| Compound | Symmetry | Case | Theory | Remark | Result |
|---|---|---|---|---|---|
| a free-standing (111) film of 5 cation layers cut from polar orthorhombic (Pca21) HfO2 | - | polar axis c, with 1 H2O taken up on each face and 1 × (H⁺ taken off on the positive face and H⁺ added on the negative face) per 45 Å² cell | one-shot HSE06 on r2SCAN+rVV10 orbitals and geometries | not checked against measurements | specific surface energy (mean of both faces, relative to the crystal and free H2O at 0 K) 0.8 J/m2; energy with respect to the bulk monoclinic (P21/c) phase and isolated H₂O at 0 K 285.2 meV per cation; bulk energy of the parent phase with respect to monoclinic P21/c bulk 71.9 meV per cation; ΔE_ads per cell for H₂O on the clean film (negative for exothermic adsorption) -3.340 eV |
| freestanding Hf₀.₅Zr₀.₅O₂ membrane with (111) faces and 5 cation layers, derived from the monoclinic P21/c polymorph | - | layered Hf/Zr ordering, 3 adsorbed HCl per face, 49 Å² surface cell | r2SCAN+rVV10 | not checked against measurements | specific surface energy (mean of both faces, relative to the crystal and free HCl at 0 K) 0.1 J/m2; energy with respect to the bulk monoclinic (P21/c) phase and isolated HCl at 0 K 25.4 meV per cation; reaction energy per HCl taken up by the bare film (negative if exothermic) -1.590 eV |
| freestanding ZrO₂ membrane with (111) faces and 5 cation layers, derived from the monoclinic P21/c polymorph | - | 3 H₂O adsorbed on each surface per 49 Å² cell | LDA on r2SCAN+rVV10 geometries | the same calculation in r2SCAN+rVV10 missed its lab check | specific surface energy (mean of both faces, relative to the crystal and free H2O at 0 K) -0.2 J/m2; reaction energy per H₂O taken up by the bare film (negative if exothermic) -1.763 eV |
| free-standing TiO₂(110) (α-PbO₂-type parent phase, Pbcn, No. 60, thickness of 5 cation layers) | - | 4.5 x 5.5 x 4.9 Å reference cell for hkl, uncovered surfaces | one-shot HSE06 on r2SCAN+rVV10 orbitals and geometries | not checked against measurements | specific surface energy (mean of both faces) 1.0 J/m2 |
| free-standing (110)-cut membrane of rutile-structured SnO₂ (P42/mnm) comprising 8 cationic layers | - | clean surface | r2SCAN on r2SCAN+rVV10 geometries | not checked against measurements | specific surface energy (mean of both faces) 1.3 J/m2; relative energy E_rel (bulk P42/mnm rutile = 0) 222.8 meV per cation; abs. face-to-face vacuum-level offset 0.00 eV |
| MoSi2 | I4/mmm | (001) surface, outer planes as cut: Mo/Si/Si/Mo at depths of 0.0/1.3/2.6/3.9 Å, axes: 3.2 × 3.2 × 7.9 Å | optB88-vdW//rev-vdW-DF2 | not checked against measurements | specific surface energy (at mid-range chemical potentials) 4.0 J/m2 |